Calculated properties

At the PBEsol level, NaVO2S in P4/mmm, No. 123 (on the lattice of NaTaO2S) shows a computed E_gap of 0.0 eV.

At the HSE06@PBE level, a sheet of WMoS2Se2 (+0.75% biaxial strain in its plane) shows a computed E_gap of 2.1 eV.

According to LDA, ZnSe in P4/nmm has a computed E_gap of 1.5 eV. When ZnSe (F-43m) is measured, the band gap is 2.6 eV (300 K).

According to PBE, Sn6PAs3 in R-3m (at 2 GPa) has a computed E_gap of 0.0 eV.

At the PBE level, Ca2PI in R-3m, No. 166 (-1.2% uniaxial strain along [11-20]) shows a computed E_gap of 1.6 eV.

At the HSEsol level, K2BiSbF12 in Cmmm, No. 65 (+3% uniaxial strain along [100]) shows a computed E_gap of 5.3 eV.

At the WC level, Ti3VSi4 in Pmmm (-3% biaxial strain in the (010) plane) shows a computed E_gap of 0.0 eV.

According to HSE03, CuAlAsCl in R3m has a computed E_gap of 2.1 eV.

According to PBEsol, Mg2STe in P3m1 (+1% biaxial strain in the (11-20) plane) has a computed E_gap of 1.4 eV.

At the PW91 level, Hf5ZrC2N4 in P-3m1, No. 164 shows a computed E_gap of 0.0 eV.

At the SCAN level, Ga2TeS in Ima2, No. 46 shows a computed E_gap of 0.0 eV.

According to HSE06, rocksalt LiCl in Fm-3m, No. 225 (-2% uniaxial strain along [111]) has a computed E_gap of 7.6 eV. As measured, unstrained LiCl (NaCl structure, Fm-3m) has a band gap of 9.5 eV (approximate value).

At the HSE06@PBE level, a two-dimensional structure of Ga2TeSe (+2% uniaxial strain in its plane, at right angles to a shortest lattice vector) shows a computed E_gap of 1.8 eV.

At the PBE level, YAlO3 in R32, No. 155 (at 6 GPa) shows a computed E_gap of 4.2 eV.

At the PBE level, CoPt2NiSi4 in Pm, No. 6 shows a computed E_gap of 0.0 eV.

At the PBE level, Hf3AlN in Cmcm (+2.25% biaxial strain in the (001) plane) shows a computed E_gap of 0.0 eV.